With r2SCAN meta-GGA, we obtain for the (10-11) face of Ca3Mg2Cu2Sb4 in P-3m1 an E_surf of 0.63 J/m2.
With r2SCAN meta-GGA, we obtain for the (11-1) face of Ir4Si3As in Pm an E_surf of 1.89 J/m2.
With r2SCAN meta-GGA, we obtain for the (110) face of rutile-type SiO2 an E_surf of 1.43 J/m2. Experimentally, SiO2 (phase not stated) has a mean surface energy of 0.307 J/m² (silica).
With r2SCAN meta-GGA, we obtain for the (101) face of Hf2Al5Si in P-4m2 an E_surf of 1.68 J/m2.
Calculations on the (30-1) surface of Ag3SnGe3SiP6 in Cm with r2SCAN+rVV10 (remark: may be polar) yield an E_surf of 1.10 J/m2.
Calculations on the (211) face of BiPtSe in P213 with r2SCAN+rVV10 yield an E_surf of 0.81 J/m2.
Calculations on the (110) face of Sc3CdN in Pm-3m with r2SCAN meta-GGA yield an E_surf of 1.85 J/m2.
Calculations on the (211) face of CsCdIBr2 in P4/mmm with r2SCAN meta-GGA yield an E_surf of 0.12 J/m2.
Calculations on the (101) face of Ag2HgO2 in P21/c with r2SCAN+rVV10 (remark: may be polar) yield an E_surf of 0.73 J/m2.
Calculations on the (10-13) surface of Th4OsCSb2 in P-3m1 with r2SCAN meta-GGA yield an E_surf of 0.97 J/m2.
With r2SCAN meta-GGA, we obtain for the (001) face of Sr2La in P4/nmm an E_surf of 0.36 J/m2.
Calculations on the (012) surface of Li3BO in Immm with r2SCAN meta-GGA (remark: perhaps lowered by a distortion) yield an E_surf of 0.47 J/m2.